Simulation summary

Task: estimate the DFT-PBEsol result for the ordered NiGe$_{0.5}$Si$_{0.5}$(010) surface (space group Pmc2$_{1}$) (16.9 Å film).
Answer: N(E) within ~0.2 eV of E$_{F}$ 0.422 states/eV per atom

Q: What does PBE+D3(BJ) give for Hf$_{3}$S$_{5}$Te (space group Cm) (remark: doubtful)?
A: The N(E) within ~0.2 eV of E$_{F}$ is 0.103 states/eV per atom.

Task: estimate the DFT-PBEsol result for the (11-20) face of AgAl intermetallic (space group P-6m2) (8.8 Å film).
Answer: N(E) within ~0.2 eV of E$_{F}$ 0.418 states/eV per atom

Task: estimate the DFT (LDA) result for a (100) thin film of GeSiW (about 8 Å thick, with Ti for the outermost Ge).
Answer: N(E) within ~0.2 eV of E$_{F}$ 0.621 states/eV per atom

Task: estimate the DFT-PBEsol result for Ge$_{2}$Si$_{2}$TiW (space group F222).
Answer: N(E) within ~0.2 eV of E$_{F}$ 0.398 states/eV per atom, Voigt–Reuss–Hill shear modulus 104.1 GPa, modulus of elasticity (Hill average) 259.1 GPa, Hill-averaged Poisson ratio 0.244, v$_{L}$ (polycrystal) 6.064 km/s and v$_{t}$ (polycrystal) 3.527 km/s

Task: estimate the DFT-PBE result for the MnP-type zirconium monotelluride(010) surface (5.7 Å film).
Answer: N(E) within ~0.2 eV of E$_{F}$ 0.809 states/eV per atom

Q: What does r2SCAN+rVV10 give for the (100) face of TaWMo intermetallic (space group I4mm) (6.4 Å film)?
A: The N(E) within ~0.2 eV of E$_{F}$ is 0.717 states/eV per atom.

Task: estimate the PBE+D3 result for the (110) surface of LiZn (space group Pm-3m) (6.4 Å film).
Answer: N(E) within ~0.2 eV of E$_{F}$ 0.333 states/eV per atom

Task: estimate the AM05 result for a (111) thin film of molybdenum (about 8 Å thick, with Nb for the outermost Mo).
Answer: N(E) within ~0.2 eV of E$_{F}$ 0.825 states/eV per atom

Q: What does DFT (LDA) give for the B20 manganese silicide(001) surface (space group P2$_{1}$3) (6.7 Å film)?
A: The N(E) within ~0.2 eV of E$_{F}$ is 0.740 states/eV per atom, the spin polarization near the Fermi level is -27.63 % and the largest local spin magnetic moment μ$_{spin}$ is 2.534 Bohr magnetons.

Q: What does WC give for the dhcp lanthanum metal(0001) surface (15.2 Å film)?
A: The N(E) within ~0.2 eV of E$_{F}$ is 1.705 states/eV per atom.

Q: What does DFT-r2SCAN give for the C54 titanium disilicide(001) surface (space group Fddd) (6.4 Å film)?
A: The N(E) within ~0.2 eV of E$_{F}$ is 0.793 states/eV per atom.

Task: estimate the DFT-PBEsol result for the (110) surface of NiRu (space group P4/mmm) (5.4 Å film).
Answer: N(E) within ~0.2 eV of E$_{F}$ 1.622 states/eV per atom

Q: What does DFT-PBEsol give for the (110) face of Al$_{2}$MnCu intermetallic (space group P4/mmm) (6.0 Å film)?
A: The N(E) within ~0.2 eV of E$_{F}$ is 0.527 states/eV per atom, the spin polarization near the Fermi level is -46.08 % and the largest local spin magnetic moment μ$_{spin}$ is 3.056 Bohr magnetons.

Q: What does DFT (LDA) give for the B$_{3}$CCr$_{3}$V(010) surface (space group Amm2) (4.4 Å film) (remark: doubtful)?
A: The N(E) within ~0.2 eV of E$_{F}$ is 1.033 states/eV per atom.

Task: estimate the DFT-r2SCAN result for the (001) surface of Pt2Mo-type VNi2 (space group Immm) (15.0 Å film).
Answer: N(E) within ~0.2 eV of E$_{F}$ 1.057 states/eV per atom

Q: What does rev-vdW-DF2 give for the (010) face of tungsten molybdenum carbide WMo$_{2}$C$_{3}$ (space group Cm) (8.7 Å film)?
A: The N(E) within ~0.2 eV of E$_{F}$ is 0.422 states/eV per atom.

Q: What does DFT-PBE give for the 4H-metallic silver(0001) surface (7.3 Å film)?
A: The N(E) within ~0.2 eV of E$_{F}$ is 0.304 states/eV per atom.

Task: estimate the DFT-PBEsol result for the (0001) surface of α-Ti (space group P63/mmc) (11.5 Å film).
Answer: N(E) within ~0.2 eV of E$_{F}$ 1.419 states/eV per atom

Task: estimate the PBE+D3(BJ) result for the ordered Sn$_{0.5}$Si$_{0.5}$(100) surface (space group Pmma) (8.5 Å film, hydrogen-capped).
Answer: N(E) within ~0.2 eV of E$_{F}$ 0.044 states/eV per atom

Q: What does PBE+D3(BJ) give for Hf$_{2}$Se$_{3}$Te$_{3}$Zr (space group Cm)?
A: The N(E) within ~0.2 eV of E$_{F}$ is 0.215 states/eV per atom.

Task: estimate the DFT (LDA) result for a two-dimensional (2D) nanosheet of Pt$_{3}$Se$_{4}$Te$_{2}$ (space group P3m1) (2 layers).
Answer: N(E) within ~0.2 eV of E$_{F}$ 0.314 states/eV per atom

Q: What does DFT-PBEsol give for the (101) face of W$_{2}$Ni intermetallic (space group I4/mmm) (8.9 Å film)?
A: The N(E) within ~0.2 eV of E$_{F}$ is 0.844 states/eV per atom.

Task: estimate the RPBE result for the ordered Ta$_{0.5}$Nb$_{0.5}$C(11-20) surface (space group P-6m2) (3.7 Å film).
Answer: N(E) within ~0.2 eV of E$_{F}$ 0.283 states/eV per atom